{"compound": "MgGeO3", "space_group": "C2/m", "method": "DFT (PBEsol)", "ΔEf [eV atom⁻¹]": -2.25, "measured": "MgGeO3 (phase not stated): formation enthalpy = -1208.3 kJ/mol (298 K)"}